Task: estimate the hybrid DFT (HSE06) result for ordered In<sub>0.25</sub>Ga<sub>0.25</sub>Al<sub>0.5</sub>Sb (space group I-4, tetragonal).
Answer: E<sub>f</sub> -0.3 eV per atom

Task: estimate the DFT (r2SCAN) result for BeZn<sub>4</sub>SeTe<sub>4</sub> (space group Imm2, orthorhombic) ((001) biaxial strain, ε = +1.5%).
Answer: first-shell Te bond distance (max.) 2.663 Å and (001) out-of-plane strain -1.601 %

Task: estimate the DFT-PBEsol result for Ni4Au (space group R-3m) (at 2 GPa).
Answer: lowest optical phonon frequency at Γ (imaginary shown as negative) 59.51 cm⁻¹

Task: estimate the DFT (r2SCAN) result for Al6As5Sb (space group P-4m2) (remark: without LO-TO splitting).
Answer: top zone-centre optical mode 386 cm⁻¹

Q: What does DFT (r2SCAN) give for IrPt4 (space group I4/m) (+1% uniaxial strain along [110])?
A: The average volume per atom is 15 Å^3/atom.

Q: What does DFT (r2SCAN) give for Si (space group C2/m) (-1% uniaxial strain along [100])?
A: The calculated smallest valence-to-conduction band gap at the same k-point is 0.682 eV.
As measured, unstrained Si (Fd-3m) has a smallest direct gap of 3.3 eV (approximate direct optical transition threshold).

Q: What does r²SCAN+rVV10 give for Nb<sub>6</sub>Pt<sub>3</sub>Cu<sub>2</sub>Ni intermetallic (space group C2/m, monoclinic)?
A: The average DOS within approximately ±0.4 eV of the Fermi level is 0.646 states/eV per atom and the alloy formation enthalpy from the P4/mmm parent compounds Nb<sub>2</sub>PtNi and Nb<sub>2</sub>PtCu is -2.022 meV/atom.

Task: estimate the r²SCAN+SOC result for HfWSi (space group Fmmm).
Answer: average DOS within approximately ±0.2 eV of the Fermi level 0.541 states/eV per atom

Task: estimate the PBEsol+DMFT result for LuRu (space group Pm-3m).
Answer: largest paramagnetic-state d-shell local moment at long times 0.082 μB, maximum instantaneous local moment of a d shell 1.429 μB and mass enhancement m*/m 1.129

Task: estimate the r²SCAN+D4 result for Ba4SbTe2Cl (space group I4/mmm).
Answer: average volume per atom 42 Å^3/atom

Q: What does BEEF-vdW give for the thallium lead sulfide Tl<sub>2</sub>Pb<sub>2</sub>S<sub>3</sub> (space group C2/m, monoclinic)?
A: The average volume per atom is 32 Å^3/atom.

Task: estimate the hybrid DFT (HSE06) result for BaGa2O4 (space group I41/a).
Answer: E<sub>f</sub> -2.0 eV per atom

Task: estimate the DFT (r2SCAN) result for Ni<sub>5</sub>Ag intermetallic (space group P4/mmm, tetragonal).
Answer: mass per unit volume 9.521 g/cm3, mean nearest-neighbour distance 2.453 Å, length of lattice vector a 2.563 Å, length of lattice vector c 10.66 Å and mean bond length between the Ni site and its 12 nearest neighbours 2.522 Å

Q: What does SCAN give for TiPt2O6 (space group P-31m) (on the lattice of HfPt2O6)?
A: The calculated bandgap is 1.1 eV.

Q: What does hybrid DFT (HSE06) give for the sodium lithium yttrium arsenide NaLi<sub>2</sub>YAs<sub>2</sub> (space group P-3m1, trigonal)?
A: The E<sub>f</sub> is -1.1 eV per atom.

Q: What does SevenNet-0 (machine-learned potential) give for Bi2S2Te (space group I4/mmm) (remark: without LO-TO splitting)?
A: The top zone-centre optical mode is 289 cm⁻¹.